Calculated properties

* (100) In3GaTe2Se2 surface (No. 5), 12.2-Å-thick slab: r2SCAN meta-GGA (remark: doubtful: the cells may differ in a second way, such as a distortion that only some of them made, so their differences needn't come from the stated change) calculated band gap 0.73 eV